Calculated properties

DFT-HSE06 predicts that In₂Sn₂BiSb (P-4m2) (remark: doubtful: it includes the strain energy of another functional's geometry) has an excess enthalpy over a mechanical mixture of F-43m InSnBi and F-43m InSnSb of -1.219 meV/atom.